Crystal  Space group  Functional  Result  lab value
C17H11Cl2N3O  P-1  r²SCAN+rVV10 shifted to the HSE06 gap  long-wavelength refractive index 1.88; clamped-ion dielectric permittivity ε(∞) 3.53; n(589 nm) 2.00; long-wavelength refractive-index anisotropy 0.499; birefringence at 589 nm 0.692; absorption threshold for vertical transitions at α = 1 μm⁻¹ 3.19 eV  -
hexagonal GeSb2Te4  R-3m  r²SCAN+rVV10 shifted to the HSE06 gap  long-wavelength refractive index 6.36; clamped-ion dielectric permittivity ε(∞) 40.4; n(589 nm) 4.92; long-wavelength refractive-index anisotropy 0.567; birefringence at 589 nm 1.285; absorption threshold for vertical transitions at α = 1 μm⁻¹ 0.65 eV  GeSb2Te4 (amorphous): refractive index = 4.1 (film, at 650 nm)
LiFeP₃O₉  P2₁2₁2₁  r²SCAN+U shifted to the HSE06 gap  long-wavelength refractive index 1.64; clamped-ion dielectric permittivity ε(∞) 2.69; n(589 nm) 1.65; long-wavelength refractive-index anisotropy 0.004; birefringence at 589 nm 0.004; Abbe number Vd 71  -
Cs2SrYbSb2  P-4m2  r²SCAN+rVV10 shifted to the HSE06 gap  long-wavelength refractive index 2.28; clamped-ion dielectric permittivity ε(∞) 5.21; n(589 nm) 2.59; long-wavelength refractive-index anisotropy 0.009; birefringence at 589 nm 0.008; absorption threshold for vertical transitions at α = 1 μm⁻¹ 2.12 eV  -
Na₂LiVCl₆ (sodium lithium vanadium chloride)  R3  r²SCAN+U shifted to the HSE06 gap  long-wavelength refractive index 1.74; clamped-ion dielectric permittivity ε(∞) 3.02; n(589 nm) 1.78; long-wavelength refractive-index anisotropy 0.001; birefringence at 589 nm 0.001; Abbe number Vd 24  -
FeF2  Pbcn  r²SCAN+U shifted to the HSE06 gap  long-wavelength refractive index 1.54; clamped-ion dielectric permittivity ε(∞) 2.38; n(589 nm) 1.56; long-wavelength refractive-index anisotropy 0.019; birefringence at 589 nm 0.020; Abbe number Vd 58  FeF2 (P42/mnm): refractive index = 1.524 (at 589 nm, greatest principal value)
Fr₂USe₄ (francium uranium selenide)  I4/mmm  r²SCAN+rVV10 shifted to the HSE06 gap  long-wavelength refractive index 2.95; clamped-ion dielectric permittivity ε(∞) 8.71; n(589 nm) 2.10; long-wavelength refractive-index anisotropy 0.549; birefringence at 589 nm 0.622; absorption threshold for vertical transitions at α = 1 μm⁻¹ 0.95 eV  -
GdBi₃V₄O₁₆ (gadolinium bismuth vanadium oxide)  C222  r²SCAN shifted to the HSE06 gap  long-wavelength refractive index 2.23; clamped-ion dielectric permittivity ε(∞) 4.97; n(589 nm) 2.32; long-wavelength refractive-index anisotropy 0.222; birefringence at 589 nm 0.256; Abbe number Vd 19  -
Rb₃Y₃TiS₈ (rubidium yttrium titanium sulfide)  R-3m  r²SCAN+rVV10 shifted to the HSE06 gap  long-wavelength refractive index 2.26; clamped-ion dielectric permittivity ε(∞) 5.12; n(589 nm) 2.50; long-wavelength refractive-index anisotropy 0.173; birefringence at 589 nm 0.301; absorption threshold for vertical transitions at α = 1 μm⁻¹ 2.37 eV  -
lawsonite (CaAl₂Si₂O₇(OH)₂·H₂O)  Pnma  r²SCAN shifted to the HSE06 gap  long-wavelength refractive index 1.64; clamped-ion dielectric permittivity ε(∞) 2.70; n(589 nm) 1.65; long-wavelength refractive-index anisotropy 0.025; birefringence at 589 nm 0.026; Abbe number Vd 83  CaAl2Si2O7(OH)2(H2O) (lawsonite, Cmcm): size of the birefringence = 0.019 (at 589 nm)
LiAgPu₂S₄ (lithium silver plutonium sulfide)  P2/m  r²SCAN shifted to the HSE06 gap  long-wavelength refractive index 2.58; clamped-ion dielectric permittivity ε(∞) 6.65; n(589 nm) 2.89; long-wavelength refractive-index anisotropy 0.329; birefringence at 589 nm 0.565; absorption threshold for vertical transitions at α = 1 μm⁻¹ 2.33 eV  -
Mg30ZnMnO32  P4/mmm  r²SCAN+U shifted to the HSE06 gap  long-wavelength refractive index 1.71; clamped-ion dielectric permittivity ε(∞) 2.92; n(589 nm) 1.73; long-wavelength refractive-index anisotropy 0.000; birefringence at 589 nm 0.000; Abbe number Vd 62  -
RbBiTe2  R-3m  r²SCAN+rVV10 shifted to the HSE06 gap  long-wavelength refractive index 3.28; clamped-ion dielectric permittivity ε(∞) 10.7; n(589 nm) 4.65; long-wavelength refractive-index anisotropy 0.422; birefringence at 589 nm 1.362; absorption threshold for vertical transitions at α = 1 μm⁻¹ 1.87 eV  -
Ca₂MgSnCl₈ (calcium magnesium tin chloride)  P2/m  r²SCAN+rVV10 shifted to the HSE06 gap  long-wavelength refractive index 1.83; clamped-ion dielectric permittivity ε(∞) 3.33; n(589 nm) 1.87; long-wavelength refractive-index anisotropy 0.060; birefringence at 589 nm 0.063; Abbe number Vd 25  -
C7H5NSSe  P21/c  r²SCAN+rVV10 shifted to the HSE06 gap  long-wavelength refractive index 2.05; clamped-ion dielectric permittivity ε(∞) 4.19; n(589 nm) 2.18; long-wavelength refractive-index anisotropy 0.445; birefringence at 589 nm 0.552; Abbe number Vd 8.6  -
Ce2Np2N7  Fd-3m  r²SCAN shifted to the HSE06 gap  long-wavelength refractive index 3.25; clamped-ion dielectric permittivity ε(∞) 10.6; n(589 nm) 3.83; absorption threshold for vertical transitions at α = 1 μm⁻¹ 2.01 eV; calculated absorption edge offset above Eg 0.39 eV; absorption threshold for vertical transitions at α = 10 μm⁻¹ 2.63 eV  -
PbAu₂Cl₈ (lead gold chloride)  I422  r²SCAN+rVV10 shifted to the HSE06 gap  long-wavelength refractive index 2.18; clamped-ion dielectric permittivity ε(∞) 4.76; n(589 nm) 2.36; long-wavelength refractive-index anisotropy 0.188; birefringence at 589 nm 0.237; absorption threshold for vertical transitions at α = 1 μm⁻¹ 2.58 eV  -
Cs₂K₃PuO₆ (cesium potassium plutonium oxide)  C2/m  r²SCAN shifted to the HSE06 gap  long-wavelength refractive index 1.86; clamped-ion dielectric permittivity ε(∞) 3.47; n(589 nm) 1.93; long-wavelength refractive-index anisotropy 0.013; birefringence at 589 nm 0.020; Abbe number Vd 15  -
CrPa(PO4)2  C2/m  r²SCAN+U shifted to the HSE06 gap  long-wavelength refractive index 1.77; clamped-ion dielectric permittivity ε(∞) 3.13; n(589 nm) 1.79; long-wavelength refractive-index anisotropy 0.078; birefringence at 589 nm 0.082; Abbe number Vd 46  -
KCuF₅ (potassium copper fluoride)  Imma  r²SCAN shifted to the HSE06 gap  long-wavelength refractive index 2.12; clamped-ion dielectric permittivity ε(∞) 4.50; n(589 nm) 3.05; long-wavelength refractive-index anisotropy 0.837; birefringence at 589 nm 2.550; absorption threshold for vertical transitions at α = 1 μm⁻¹ 2.37 eV  -
Fr₂ScInF₆ (francium scandium indium fluoride)  Fm-3m  r²SCAN shifted to the HSE06 gap  long-wavelength refractive index 1.69; clamped-ion dielectric permittivity ε(∞) 2.87; n(589 nm) 1.73; Abbe number Vd 30; absorption threshold for vertical transitions at α = 1 μm⁻¹ 5.29 eV; calculated absorption edge offset above Eg 0.26 eV  -
Tl₃Mg₂NiF₉ (thallium magnesium nickel fluoride)  P-3m1  r²SCAN+U shifted to the HSE06 gap  long-wavelength refractive index 1.78; clamped-ion dielectric permittivity ε(∞) 3.18; n(589 nm) 1.82; long-wavelength refractive-index anisotropy 0.000; birefringence at 589 nm 0.000; Abbe number Vd 36  -
Bi₂GaTaO₇ (bismuth gallium tantalum oxide)  Imma  r²SCAN shifted to the HSE06 gap  long-wavelength refractive index 2.39; clamped-ion dielectric permittivity ε(∞) 5.71; n(589 nm) 2.49; long-wavelength refractive-index anisotropy 0.099; birefringence at 589 nm 0.121; Abbe number Vd 19  -
grumiplucite (Bi₂HgS₄)  C2/m  r²SCAN+rVV10 shifted to the HSE06 gap  long-wavelength refractive index 3.17; clamped-ion dielectric permittivity ε(∞) 10.1; n(589 nm) 3.69; long-wavelength refractive-index anisotropy 0.112; birefringence at 589 nm 0.144; absorption threshold for vertical transitions at α = 1 μm⁻¹ 2.21 eV  -